Calculated properties

Compound; Space group; Case; Method; Remark; Result
hexagonal YTlSeTe; P-6m2, No. 187; (11-20) surface, 10.5-Å-thick slab; r2SCAN+rVV10; -; electron affinity 3.01 eV
Rh14CuAl; P4/mmm; -; r2SCAN; -; density of states within about 0.4 eV of the Fermi energy 1.242 states/eV per atom
rhombohedral Ca3SiN3; R-3, No. 148; -; PBEsol; -; electron band mass 1.65 m_e
wolframite-type GaTaO4; -; Ag_Ga center, sublattice concentration 1/4; r2SCAN+D3(BJ); -; "total magnetic moment per cell 2 Bohr magnetons; highest spin moment of any atom 0.825 Bohr magnetons"
InAu2SnBi; C2/m; (001) surface, 8.1 Å film; HSE06; doubtful: it includes the strain energy of another functional's geometry; surface formation energy 0.35 J/m2
monoclinic MgTiTa2O8; C2, No. 5; neutral V_O center (next to 2 Ta and 1 Ti), relative to the pure elements, supercell of 48 atoms; r2SCAN; -; defect formation enthalpy ΔHf 5.63 eV
orthorhombic MoCr; Cmmm, No. 65; (010) surface, 6.4-Å-thick slab; PBEsol+SOC; doubtful; magnetic moment per atom 0.24 Bohr magnetons per atom
monoclinic WMoSSe3; Pm, No. 6; two-dimensional crystal, 2-layer-thick film; HSE06@PBE; doubtful; ionization potential (IP) 5.56 eV
monoclinic Au2Ag3In2; C2/m, No. 12; -; HSE06; doubtful: it includes the strain energy of another functional's geometry; ΔEf -0.11 eV/atom
orthorhombic Ta5Nb4; Fmmm, No. 69; -; HSE06; -; ΔEf -0.01 eV/atom
Fe8Co; I4/mmm; (110) surface, 11.9 Å film; PBEsol; -; magnetic moment per atom 2.33 Bohr magnetons per atom
orthorhombic LiNd2O3H; Immm, No. 71; (010) surface, 5.5-Å-thick slab; r2SCAN; -; electron affinity 2.65 eV
monoclinic K2BaCd2Te4; C2/m, No. 12; (010) surface, 6.9-Å-thick slab; HSE06; -; calculated smallest direct gap 0.618 eV
ScPdGa; P-6m2; (11-20) surface, 8.7 Å film; HSE06; -; E_vac − EF 4.30 eV
orthorhombic Y4ZnGa3; Imm2, No. 44; (010) surface, 8.6-Å-thick slab; HSE06; doubtful: it includes the strain energy of another functional's geometry; surface formation energy 1.33 J/m2
Y3PdIn2Al3; P-62m; (10-10) surface, 18.5 Å film; HSE06; -; E_vac − EF 3.57 eV
Ga3BNP3; Amm2; neutral B-on-P antisite (next to 2 B), 32-atom cell; r2SCAN; doubtful: the result may have an error that comes from the set-up or the analysis; mean outward NN displacement Δr around the defect -0.119 Å
Y2RuIn3; P63/mmc; (10-10) surface, 15.0 Å film; r2SCAN; -; "mean nearest-neighbour (NN) spacing 2.957 Å; z_max − z_min of the slab's atomic positions 13.81 Å; minimum distance between any two atoms 2.742 Å"
TiAgAl2; P4mm; -; PBEsol; -; wavenumber of the lowest-lying optical phonon at the Brillouin zone centre (negative if imaginary) 117.9 1/cm
monoclinic WIrRh; P2_1/m, No. 11; -; MACE-MPA-0 (machine-learned potential); -; wavenumber of the lowest-lying optical phonon at the Brillouin zone centre (negative if imaginary) 115.2 1/cm
orthorhombic ZrPtSi; Pnma, No. 62; -; r2SCAN; -; calculated band gap Eg 0.00 eV
cubic Mg4Pt4ZnIn3; P-43m, No. 215; -; HSE06; doubtful; mixing enthalpy with respect to F-43m MgPtIn and F-43m MgPtZn 11.22 meV per atom
tetragonal Cd2GeSe4; I-42m, No. 121; (101) surface, 15.7-Å-thick slab; r2SCAN+rVV10; -; electron affinity 4.29 eV
MgAg3Ga3; -; (10-11) film, about 13 Å thick (on the ordered crystal's own axes), with Cu for the outermost Ag; PBEsol; -; "mean nearest-neighbour (NN) spacing 2.561 Å; vertical distance between the top and bottom atoms 9.602 Å; first-neighbor distance from a substitutional site to the film's host atoms 2.417 Å"
tetragonal TaPt; P4/mmm, No. 123; (101) surface, 13.8-Å-thick slab; PBEsol; -; E_vac − EF 4.93 eV
monoclinic Sr3IrO6; P2_1/c, No. 14; -; r2SCAN; not the ground state; highest spin moment of any atom 1.391 Bohr magnetons
triclinic BaSr2CrF8; P-1, No. 2; (110) surface, 3.5-Å-thick slab; PBEsol; -; surface formation energy 0.32 J/m2
tetragonal Cs2BrClF2; I4mm, No. 107; neutral V_Cs center (site 1 of 2), relative to the pure elements, supercell of 30 atoms; AM05; doubtful: it includes the strain energy of another functional's geometry; defect formation enthalpy ΔHf 5.19 eV
hexagonal Ca2Zn3Al; P6_3/mmc, No. 194; (10-10) surface, 14.5-Å-thick slab; PET-OMat-S (machine-learned potential); -; surface formation energy 0.59 J/m2
hexagonal Zr3O; P6_322, No. 182; F_O center, sublattice concentration 1/6; HSE06; -; density of states within about 0.4 eV of the Fermi energy 0.463 states/eV per atom
monoclinic Al7N2As5; Cm, No. 8; Si_As center (site 3 of 3), sublattice concentration 1/10; r2SCAN; doubtful; "total magnetic moment per cell 0.235 Bohr magnetons; highest spin moment of any atom 0.034 Bohr magnetons"
monoclinic Y2Se3; C2/c, No. 15; (010) surface, 12.0-Å-thick slab; HSE06; -; surface formation energy 0.42 J/m2